First-principles data

r²SCAN predicts that Ca2RhN2 (I4/mmm) has a logarithmic volume derivative of the magnetic moment of -0.51 and an inverse volume compressibility of 89.3 GPa.
r²SCAN predicts that MoMnAs2 (Pmn21) has a logarithmic volume derivative of the magnetic moment of 1.06 and an inverse volume compressibility of 118 GPa.
r²SCAN predicts that FeNiSi2Zr (I-4m2) has a logarithmic volume derivative of the magnetic moment of 3.70 and an inverse volume compressibility of 166 GPa.
r²SCAN predicts that FeInNNi2 (P4/mmm) has a logarithmic volume derivative of the magnetic moment of 1.03 and an inverse volume compressibility of 186 GPa.
r²SCAN gives YCu3(OH)6Cl3 (P-3m1) a logarithmic volume derivative of the magnetic moment of 0.01 and an inverse volume compressibility of 65.3 GPa.
r2SCAN+rVV10 predicts that Te2V3 (I4/mmm) has a logarithmic volume derivative of the magnetic moment of 2.33 and an inverse volume compressibility of 40.7 GPa.
r²SCAN gives Al5Fe6W (Cmmm) a logarithmic volume derivative of the magnetic moment of 6.01 and an inverse volume compressibility of 120 GPa.
r²SCAN predicts that GeMn2Pt (P4/mmm) has a logarithmic volume derivative of the magnetic moment of 0.57 and an inverse volume compressibility of 131 GPa.
r²SCAN predicts that CaFe2O4-type NaO4Ru2 has a logarithmic volume derivative of the magnetic moment of 0.55 and an inverse volume compressibility of 174 GPa.
r²SCAN predicts that TiW (Cmmm) has a logarithmic volume derivative of the magnetic moment of 2.03 and an inverse volume compressibility of 187 GPa.
r²SCAN predicts that Nb4FeNi (P4/mcc) has a logarithmic volume derivative of the magnetic moment of 3.29 and an inverse volume compressibility of 188 GPa.
r²SCAN predicts that Co2Mg3Sc4 (P2/m) has a logarithmic volume derivative of the magnetic moment of 1.19 and an inverse volume compressibility of 54.5 GPa.